Calculated properties

| Formula | Space group | Method | Remark | LO phonon at Γ [cm⁻¹] | observed |
|---|---|---|---|---|---|
| chalcopyrite CuGaS2 | - | LDA | the highest of several in any direction | 390 | - |
| CrBr3 | R-3 | r2SCAN | the highest of several in any direction; with HSE06's ε∞ | 311 | - |
| Ruddlesden-Popper Sr2TiO4 | I4/mmm | r²SCAN+D3 | the highest of several in any direction | 740 | - |
| ZnCo2O4 | Fd-3m | r²SCAN+rVV10 | the highest of several | 708 | - |
| TiN | - | SCAN | the same as its TO mode, since it is a metal in this method | 531 | - |
| kyawthuite (BiSbO4) | - | revPBE+D3 | the highest of several in any direction | 713 | - |
| inverse spinel NiFe2O4 | Imma | B3LYP | the highest of several in any direction | 680 | - |
| NaCl-type YbS | - | OFR2 | the same as its TO mode, since it is a metal in this method | 237 | zone-centre LO phonon 276 cm⁻¹ (77 K, IR) |
| orthorhombic TbMnO3 | - | r2SCAN | the highest of several in any direction; with HSE06's ε∞ | 730 | - |
| KPb2Cl5 | P21/c | HSEsol | it relaxed far from the starting structure; the highest of several in any direction | 232 | - |
| K2SO4 | Pnma | r2SCAN | the highest of several in any direction | 1189 | - |
| xenotime-type ScPO4 | - | HSE06 | the highest of several in any direction | 1223 | - |
| spinel CdCr2O4 | - | r²SCAN+rVV10 | the highest of several; with HSE06's ε∞ | 695 | - |
| cubic Cs2AgBiBr6 | - | PBEsol | the highest of several | 176 | - |
| delafossite CuCrO2 | - | PBE+U | the highest of several in any direction | 710 | - |
| cubic SrTiO3 | Pm-3m | PBE+D3 | the highest of several | 757 | - |
| HgCl | I4/mmm | PBE+D3 | the highest of several in any direction | 271 | - |
| palmierite-type Ba3V2O8 | - | BLYP | the highest of several in any direction | 888 | - |
| SbSeI | Pnma | PBE+D3 | the highest of several in any direction | 211 | - |
| wolframite-type MnWO4 | - | HSE06+D3 | D3 may have made this false; the highest of several in any direction | 920 | - |
| rock-salt EuS | Fm-3m | rVV10 | the same as its TO mode, since it is a metal in this method | 207 | zone-centre LO phonon 33 meV (approximate value) |
| InN | - | HSEsol | the highest of several in any direction | 625 | zone-centre LO phonon 73 meV (wurtzite, 298 K) |
| pyrophanite (MnTiO3) | - | PBE0 | the highest of several in any direction | 771 | - |
| rock-salt InTe | - | r²SCAN+D4 | the same as its TO mode, since it is a metal in this method | 86.1 | - |